Calculated properties

compound; symmetry; method; result
orthorhombic NiMnF4; #18; r2SCAN+U; "largest atomic magnetic moment 4.24 μ_B; saturation magnetic polarisation J_s 0.00 T; energy by which FM order is favored over the best competing order -23 meV per magnetic atom"
tetragonal Ta2MnFe5B2; #127; GGA-PBE; "largest atomic magnetic moment 2.35 μ_B; saturation magnetic polarisation J_s 0.00 T; spin polarization ratio at the Fermi energy (absolute value) 0.0 %; energy by which FM order is favored over the best competing order -2 meV per magnetic atom"
rhombohedral MnNi6H3; #146; r²SCAN; "largest atomic magnetic moment 3.23 μ_B; saturation magnetic polarisation J_s 0.87 T; spin polarization ratio at the Fermi energy (absolute value) 62 %; energy by which FM order is favored over the best competing order 95.9 meV per magnetic atom"
antiperovskite Fe3GaN; -; GGA-PBE; "largest atomic magnetic moment 1.67 μ_B; saturation magnetic polarisation J_s 1.13 T; spin polarization ratio at the Fermi energy (absolute value) 9 %; energy by which FM order is favored over the best competing order 12 meV per magnetic atom"
rhombohedral CaGd2B6C3; #166; r²SCAN; "largest atomic magnetic moment 6.91 μ_B; saturation magnetic polarisation J_s 0.00 T; spin polarization ratio at the Fermi energy (absolute value) 0.0 %; energy by which FM order is favored over the best competing order -5 meV per magnetic atom"
trigonal MnNiSb2; #164; r²SCAN; "largest atomic magnetic moment 3.85 μ_B; saturation magnetic polarisation J_s 0.00 T; spin polarization ratio at the Fermi energy (absolute value) 0.0 %; energy by which FM order is favored over the best competing order -38.5 meV per magnetic atom"
KFeBr4; I-42m; r2SCAN+U+rVV10; "largest atomic magnetic moment 3.90 μ_B; saturation magnetic polarisation J_s 0.28 T; energy by which FM order is favored over the best competing order 2 meV per magnetic atom"
monoclinic Ba4Fe2O7; #12; r2SCAN+U; "largest atomic magnetic moment 3.73 μ_B; saturation magnetic polarisation J_s 0.00 T; energy by which FM order is favored over the best competing order -206 meV per magnetic atom"